reaction Mo(PhEt)2* → Mo(cyclo[C(CHCH3)CHCHCHCHCH])(PhEt)* + H* on Mo(110) precovered with 4.6 O per nm², 1.75 nm² cell, PhEt: ethylbenzene by RPBE//rev-vdW-DF2 => ΔETS relative to the clean surface (gas-phase reference for both) 0.35 eV
cyclic adsorbate cyclo[C(CC)CCHCCHCH] on a Ru(10-11) slab by rev-vdW-DF2 (remark: this method missed its lab check) => formation energy relative to CH4(g) and H2(g) 8.03 eV